PdPt5 in Cmmm, (130) surface; DFT-r2SCAN; surface energy per unit area 1.92 J/m2
SrNb2Se4 in Pbcm, #57; r²SCAN+rVV10; theoretical density 5.88 g/cm3; energy relative to the most stable decomposition products 23 meV atom⁻¹; cohesive energy per atom 5.16 eV/atom
MnSc2Se2S2 in Cm; DFT-r2SCAN; G 34 GPa; Young's modulus E 86 GPa
KAg3GaTa3O12 in R-3, #148, neutral O vacancy (V_O); DFT-r2SCAN; net magnetic moment of the vacancy supercell relative to the pristine supercell -2.03 Bohr magnetons
CaZn7Co15GaS32 in R3m, #160; DFT-r2SCAN; theoretical density 4.55 g/cm3; energy relative to the most stable decomposition products 52 meV atom⁻¹; cohesive energy per atom 3.89 eV/atom
RhPO4 in Cmcm, #63; DFT-r2SCAN; bulk elastic modulus 142 GPa
ZnGa2SnN4 in Pc, #7; DFT-r2SCAN; clamped-ion permittivity ε∞ computed with the r2SCAN functional 6.13
Sc8HfB12N2F in R3m, #160; PBEsol, for its lowest face; γs 0.24 J/m2; Φ 4.06 eV
AgAuSe4 in P21/m; r²SCAN+rVV10; mean atomic volume 23.3 A^3/atom
KY2Bi20Cu12O24Se10 in P4mm, #99; r²SCAN+rVV10; mean atomic volume 18.0 A^3/atom
Pb8Ti15TcO39N in Pm, #6; r²SCANh; formation energy per atom -2.71 eV/atom
Ba2Sr4C9 in C2/m; DFT-r2SCAN; G 23 GPa; Young's modulus E 61 GPa